DFT results

r2SCAN predicts that TmFe5P3 in Pnma has a net moment of the non-4f electrons of 0.00 μB per formula unit.
r2SCAN+U gives NdCrO4 in I4_1/amd a net moment of the non-4f electrons of 0.00 μB per formula unit.
r2SCAN+U predicts that Nd3MoO7 in P2_12_12_1 has a net moment of the non-4f electrons of 0.00 μB per formula unit.
r2SCAN+U gives NdDyCr2O8 in F222 a net moment of the non-4f electrons of 2 μB per formula unit and a non-4f contribution to the magnetisation of 0.14 T.
r2SCAN gives Tb3ReO7 in Amm2 a net moment of the non-4f electrons of 0.00 μB per formula unit.
r2SCAN predicts that Tb3CoGaS7 in P6_3 has a net moment of the non-4f electrons of 0.00 μB per formula unit.
r2SCAN+rVV10 gives Tb5Br8 in C2/m a net moment of the non-4f electrons of 0.50 μB per formula unit, a non-4f contribution to the magnetisation of 0.015 T and a percentage spin polarisation at E_F without 4f moments of 78.
r2SCAN gives PrCoGa in Pnma a net moment of the non-4f electrons of 0.00 μB per formula unit.
r2SCAN gives double perovskite Ba2HoOsO6 a net moment of the non-4f electrons of 0.00 μB per formula unit.
r2SCAN gives Sr2SmCu2GaO7 in Ima2 a net moment of the non-4f electrons of 0.00 μB per formula unit.
r2SCAN+U gives PrFeGe2O7 in P21/c a net moment of the non-4f electrons of 0.00 μB per formula unit.
r2SCAN+rVV10 predicts that Nd6RuBr10 in P-1 has a net moment of the non-4f electrons of 0.00 μB per formula unit.
r2SCAN predicts that Nd2Mn3Cu9As7 in P-6 has a net moment of the non-4f electrons of 4.85 μB per formula unit, a non-4f contribution to the magnetisation of 0.17 T and a percentage spin polarisation at E_F without 4f moments of -6.
r2SCAN gives TmTiGe in P4/nmm a net moment of the non-4f electrons of 0.51 μB per formula unit, a non-4f contribution to the magnetisation of 0.097 T and a percentage spin polarisation at E_F without 4f moments of -34.
r2SCAN predicts that SmCo3Ga2 in P6/mmm has a net moment of the non-4f electrons of 0.00 μB per formula unit.
r2SCAN+U predicts that ErVF6 in Fm-3m has a net moment of the non-4f electrons of 2 μB per formula unit and a non-4f contribution to the magnetisation of 0.17 T.